Calculated properties

* tetragonal Mg2AuGe (P4/mmm): r2SCAN meta-GGA nearest neighbours (Mg–Au) 2.82 Å, nearest neighbours (Mg–Ge) 2.93 Å
* SrCuMg30O32 (P4/mmm): r2SCAN+U nearest neighbours (Cu–O) 1.91 Å, nearest neighbours (Mg–O) 1.96 Å, nearest neighbours (Sr–O) 2.30 Å
* rhombohedral EuSiF6 (R-3m): r2SCAN meta-GGA nearest neighbours (Si–F) 1.69 Å, nearest neighbours (Eu–F) 2.67 Å
* trigonal BaPaTaS6 (P-31c): r2SCAN+rVV10 nearest neighbours (Ta–S) 2.45 Å, nearest neighbours (Pa–S) 2.63 Å, nearest neighbours (Ba–S) 3.14 Å
* orthorhombic SrMg2MnN4 (Pmn21): r2SCAN meta-GGA nearest neighbours (Mn–N) 1.72 Å, nearest neighbours (Mg–N) 2.07 Å, nearest neighbours (Sr–N) 2.49 Å
* Ti2IrPd (Fm-3m): r2SCAN meta-GGA nearest neighbours (Ti–Ir) 2.71 Å, nearest neighbours (Ti–Pd) 2.71 Å
* rhombohedral Li2PdTeO6 (R3): r2SCAN meta-GGA nearest neighbours (Te–O) 1.94 Å, nearest neighbours (Li–O) 2.00 Å, nearest neighbours (Pd–O) 2.00 Å
* Ba2InSb2 (Cmc21): r2SCAN+rVV10 nearest neighbours (In–Sb) 2.94 Å, nearest neighbours (Ba–Sb) 3.48 Å
* monoclinic Co5Ga (C2/m): r2SCAN meta-GGA nearest neighbours (Co–Co) 2.49 Å, nearest neighbours (Co–Ga) 2.52 Å
* monoclinic Ca2Ti6O11N2 (Cm): r2SCAN meta-GGA nearest neighbours (Ti–O) 1.76 Å, nearest neighbours (Ti–N) 1.80 Å, nearest neighbours (Ca–O) 2.44 Å
* AuP2 (C2/c): r2SCAN meta-GGA nearest neighbours (P–P) 2.21 Å, nearest neighbours (Au–P) 2.47 Å
* cubic HfFeRuAl (F-43m): r2SCAN meta-GGA nearest neighbours (Fe–Al) 2.68 Å, nearest neighbours (Hf–Fe) 2.68 Å, nearest neighbours (Ru–Al) 2.68 Å
* monoclinic RbHg5Cl11 (C2/m): r2SCAN+rVV10 nearest neighbours (Hg–Cl) 2.32 Å, nearest neighbours (Rb–Cl) 3.25 Å
* LaFe2Al9 (I41/amd): r2SCAN meta-GGA nearest neighbours (Fe–Al) 2.53 Å, nearest neighbours (Al–Al) 2.62 Å, nearest neighbours (La–Al) 3.33 Å
* hexagonal Ti6AgSb2 (P-62m): r2SCAN meta-GGA nearest neighbours (Ti–Ag) 2.59 Å, nearest neighbours (Ti–Sb) 2.77 Å
* tetragonal Y5Mg4Al (P4/mmm): r2SCAN meta-GGA nearest neighbours (Y–Al) 3.17 Å, nearest neighbours (Y–Mg) 3.28 Å